DFT results

| Formula | Space group | Case | Functional | Remark | Result |
|---|---|---|---|---|---|
| ZrSiC2 | P63mc | - | LDA | - | directional harmonic mean hole mass ⟨1/m<sub>h</sub>*⟩⁻¹ 0.185 m0 |
| PbMg<sub>7</sub>Se<sub>6</sub>Te<sub>2</sub> | Amm2 | - | PBE+D3(BJ)+U | - | directional harmonic mean hole mass ⟨1/m<sub>h</sub>*⟩⁻¹ 1.907 m0 |
| YTlSSe | R3m | - | revPBE | - | directional harmonic mean hole mass ⟨1/m<sub>h</sub>*⟩⁻¹ 0.318 m0 |
| GaAlS3 | Cm | - | AM05 | doubtful | directional harmonic mean hole mass ⟨1/m<sub>h</sub>*⟩⁻¹ 0.874 m0 |
| Sc<sub>2</sub>B<sub>3</sub>N<sub>5</sub> | R3m | - | PBEsol | - | directional harmonic mean hole mass ⟨1/m<sub>h</sub>*⟩⁻¹ 0.755 m0 |
| ZrYNO<sub>2</sub> | Pmma | - | PBEsol | - | directional harmonic mean hole mass ⟨1/m<sub>h</sub>*⟩⁻¹ 0.490 m0 |
| ordered Mg<sub>0.5</sub>Zn<sub>0.5</sub>O | P-4m2 | -1.2% biaxial strain in the (001) plane | PBEsol | - | directional harmonic mean hole mass ⟨1/m<sub>h</sub>*⟩⁻¹ 0.795 m0; ΔE vs. the undeformed cell 1.101 meV/atom; mean in-plane stress σ<sub>∥</sub> (positive = tensile) -1.214 GPa |
| InAlO3 | R3 | +2.25% biaxial strain in the (0001) plane, other dimensions held | PBEsol | doubtful | directional harmonic mean hole mass ⟨1/m<sub>h</sub>*⟩⁻¹ 2.748 m0 |